{"formula": "tetragonal HfSiO4", "sg": "I41/amd, No. 141", "case": "carbon-for-hafnium substitution (CHf)", "xc": "DD-RSH-CAM", "distance from the C atom to its nearest neighbour, O (charge 0) [Å]": 1.26, "displacement of the C atom from the lattice site (charge 0) [Å]": 1.47, "distance from the C atom to its nearest neighbour, O (charge -1) [Å]": 1.35, "displacement of the C atom from the lattice site (charge -1) [Å]": 1.18, "distance from the C atom to its nearest neighbour, O (charge -2) [Å]": 1.37, "displacement of the C atom from the lattice site (charge -2) [Å]": 0.94}